Calculated properties

- α-cristobalite SiO2(101) with 4.9 single silanols per nm², band of the symmetric C-H stretch of CH3 bonded to C (one mode per cell) at the reacting site before the step O-Ru(EtCp)* + N2H4 → O-Ru(NHNH2)* + EtCpH (earlier: Ru(EtCp)(dmpd) binds at O-H and loses dmpd as Hdmpd; dmpd = 2,4-dimethylpentadienyl), 1.6 nm² cell: r2SCAN+rVV10 (remark: not checked against measurements) infrared intensity (per cell, field normal to the surface) 1.4 km/mol
- monoclinic HfO2, Li–Ca complex (Li_i–Ca_Hf), charge state -1: r2SCAN meta-GGA (remark: such values missed their lab check) initial-state O 1s binding-energy shift from the perfect crystal (one atom 1.8 Å from the defect's centre, the lower in value of 2 sorts there) -0.70 eV, initial-state O 1s binding-energy shift from the perfect crystal (one atom 1.8 Å from the defect's centre, the higher in value of 2 sorts there) -0.59 eV, initial-state O 1s binding-energy shift from the perfect crystal (one atom 2.0 Å from the defect's centre) -0.49 eV, initial-state O 1s binding-energy shift from the perfect crystal (one atom 2.4 Å from the defect's centre) -0.59 eV, initial-state O 1s binding-energy shift from the perfect crystal (one atom 2.9 Å from the defect's centre, the lower in value of 2 sorts there) -0.60 eV, initial-state O 1s binding-energy shift from the perfect crystal (mean over 2 atoms 2.9 Å from the defect's centre, the higher in value of 2 sorts there) -0.03 eV
- single W atom adsorbed on a pseudomorphic Rh bilayer on Ru(0001): DFT (PBEsol) (remark: the same calculation in r2SCAN+rVV10 missed its lab check on metal adatoms; the added element's arrangement is assumed) adsorption energy from the free atom (negative if bound) -7.744 eV